According to LDA, a neutral H interstitial in Nb2GaC (P63/mmc) (32-atom cell) has a density of states N(E) averaged over approximately EF ± 0.4 eV of 0.372 states/eV per atom. According to r2SCAN, rhombohedral MgCuO3 (0001) (R-3, No. 148) (9.1 Å film) has a maximum site-projected spin moment of 0.903 Bohr magnetons.